Computed values

At the SevenNet-l3i5 (machine-learned potential) level, orthorhombic TiHf2SiO8 in Imm2, no. 44 (remark: doubtful: the cell and its end members may not have kept one structure) shows an alloy formation enthalpy from the Immm parent compounds TiSi3O8 and Hf3TiO8 of 48.25 meV/atom.